DFT results

the interface between Sb (0001) and Ti-terminated aluminium diboride-type TiB2 (0001) was studied in r2SCAN+rVV10, where its work of separation equals 2.23 J m⁻², its Young contact angle θY equals 0 ° and its separation between the metal and substrate slabs equals 2.27 Å.
Within r²SCAN, the monolayer WSe2/amorphous Ga0.6Ti0.4O1.7 interface (remark: a learned potential made the glass; this method failed its lab check) is found to have a density of the insulating layer of 4.125 g cm⁻³ and an insulator's high-frequency relative permittivity ε∞ of 3.747.
Within r2SCAN+rVV10, β-Mg2V2O7 (001) deposited on trigonal Te (10-10) is found to have a work of separation of 0.27 J m⁻², a closest atomic contact across the interface of 2.81 Å and a dipole potential step across the interface of -0.05 eV.
monoclinic Ta6S (001) deposited on tetragonal CuAl2 (211) was studied in r2SCAN+rVV10, where its work of separation equals 4.30 J m⁻², its closest atomic contact across the interface equals 2.49 Å and its Φ(Ta6S) − Φ(CuAl2) equals -0.55 eV.
I4/mmm NbPd3(001) on P-4m2 AlGaAs2(001) [zincblende (100)] was studied in r2SCAN+rVV10, where its closest atomic contact across the interface equals 2.59 Å and its dipole potential step across the interface equals 0.06 eV.
Within r2SCAN+rVV10 with HSE06 band edges, the tetragonal Ga2AsP (100) [zincblende (110)]/rhombohedral La2GeI2 (0001) heterojunction is found to have a VBO (Ga2AsP − La2GeI2) of -0.04 eV and a CBO (Ga2AsP − La2GeI2) of 1.09 eV.
Within r2SCAN+rVV10 with HSE06 band edges, the rhombohedral InF3 (10-14)/cubic Cs2TeBr6 (100) heterojunction is found to have a VBO (InF3 − Cs2TeBr6) of -3.81 eV and a CBO (InF3 − Cs2TeBr6) of 0.19 eV.
tetragonal HfO2 (100) deposited on rhombohedral Fe2O3 (01-12) was studied in r2SCAN+rVV10, where its work of separation equals 1.97 J m⁻², its closest atomic contact across the interface equals 1.88 Å and its dipole potential step across the interface equals -0.86 eV.
Within r2SCAN with HSE06 band edges, NbC on diamond(001) (remark: this method failed its lab check) is found to have an electron Schottky barrier of 4.29 eV and a hole Schottky barrier of 1.01 eV.
Within r2SCAN+rVV10, CaCu5-type ThIr5 (0001) deposited on hexagonal GaS (0001) is found to have a closest atomic contact across the interface of 2.29 Å and a dipole potential step across the interface of 0.84 eV.
Within r2SCAN+rVV10 with HSE06 band edges, a cubic Mo3Ga (100)/orthorhombic AlGaN2 (010) [wurtzite (10-10)] Schottky contact (remark: this method failed a lab check: a barrier's change between two metals on one substrate) is found to have an electron Schottky barrier of 1.82 eV and a hole Schottky barrier of 2.57 eV.
orthorhombic Ag3Sn (100) deposited on kagome CoSn (0001) was studied in r2SCAN+rVV10, where its work of separation equals 2.27 J m⁻², its closest atomic contact across the interface equals 2.53 Å and its Φ(Ag3Sn) − Φ(CoSn) equals -0.15 eV.
Within r2SCAN+rVV10, tetragonal LaOBr (001) deposited on α-W (100) (remark: this method missed its lab check) is found to have a clamped-ion relative permittivity of the film in the thickness direction of 4.27.
Within r2SCAN with HSE06 band edges, 6H-SiC (0001) with a Cr overlayer (remark: this method failed its lab check) is found to have an electron Schottky barrier of 1.17 eV and a hole Schottky barrier of 1.74 eV. In the lab, Cr on SiC (6H) shows a Schottky barrier for electrons of 1.15 eV (ex-situ measurement).
diamond (100) with an ErAs overlayer was studied in r²SCAN, where its interfacial energy σ equals 4.82 J m⁻².
ZrIr2 on AlGaSb2(001) was studied in r2SCAN with HSE06 band edges (remark: this method failed its lab check), where its electron Schottky barrier equals 0.55 eV and its hole Schottky barrier equals 0.30 eV.